Hf3WN6 (space group Ia-3) was studied in DFT (r2SCAN), where its D_calc equals 10.94 g/cm³, its energy relative to the most stable decomposition products equals 36 meV/atom and its cohesive energy Ec equals 7.02 eV/atom.
Within DFT (r2SCAN), Ti2VOs3 (space group P-3m1) is found to have a D_calc of 13.95 g/cm³, an energy relative to the most stable decomposition products of 27 meV/atom, a cohesive energy Ec of 7.02 eV/atom and an electronic DOS g(EF) of 0.56 per eV per atom.
K11Pt4(HSO3)4(SO3)4Br2Cl7 (space group P1) was studied in DFT (r2SCAN), where its D_calc equals 3.28 g/cm³, its energy relative to the most stable decomposition products equals 78 meV/atom and its cohesive energy Ec equals 3.92 eV/atom.
Within DFT (r2SCAN), Rh2IrIn3 (space group Immm) is found to have a D_calc of 12.41 g/cm³, a cohesive energy Ec of 4.60 eV/atom and an electronic DOS g(EF) of 0.308 per eV per atom.
Within r2SCAN+U, Cs16Li16Co7O28(CO4) (space group P1) is found to have a D_calc of 4.48 g/cm³ and an energy relative to the most stable decomposition products of 32 meV/atom.
LuScZrWRu4 (space group R3m) was studied in DFT (r2SCAN), where its D_calc equals 11.33 g/cm³, its energy relative to the most stable decomposition products equals 30 meV/atom, its cohesive energy Ec equals 6.38 eV/atom and its electronic DOS g(EF) equals 0.12 per eV per atom.
Ti3CrC4 (space group R-3m) was studied in DFT (r2SCAN), where its D_calc equals 5.18 g/cm³, its cohesive energy Ec equals 6.69 eV/atom and its electronic DOS g(EF) equals 0.201 per eV per atom.
Within DFT (r2SCAN), LaFe4P12 (space group Im-3) is found to have a D_calc of 5.13 g/cm³, an energy relative to the most stable decomposition products of -2 meV/atom, a cohesive energy Ec of 4.28 eV/atom and an electronic DOS g(EF) of 0.41 per eV per atom. In experiments on LaFe4P12 (Im-3), the density is 5.08 g/cm³ (X-ray density, X-ray diffraction).
Within DFT (r2SCAN), RbCuMo2O8 (space group P-3) is found to have a D_calc of 4.06 g/cm³, an energy relative to the most stable decomposition products of 48 meV/atom and a cohesive energy Ec of 5.03 eV/atom.
Within DFT (r2SCAN), Mg5Ta4O15 (space group P1) is found to have a D_calc of 6.86 g/cm³, an energy relative to the most stable decomposition products of 41 meV/atom and a cohesive energy Ec of 6.53 eV/atom.
Within r2SCAN+rVV10, KBa2BiI2 (space group P-3m1) is found to have a D_calc of 4.75 g/cm³, an energy relative to the most stable decomposition products of 1 meV/atom and a cohesive energy Ec of 3.42 eV/atom.
Within DFT (r2SCAN), CdAl3Sb3Te (space group Pmm2) is found to have a D_calc of 4.64 g/cm³, an energy relative to the most stable decomposition products of 24 meV/atom and a cohesive energy Ec of 3.04 eV/atom.